Calculated properties

With DFT (r2SCAN), we obtain for rhombohedral Cs2CeCu3F12 (R-3m, #166) a hole mass (in the ab plane) of 12 m_e.
Calculations on hexagonal Zr2N2Se (P6_3/mmc, #194) with DFT (r2SCAN) yield a hole mass (in the ab plane) of 0.61 m_e and a hole mass (along c) of 0.36 m_e.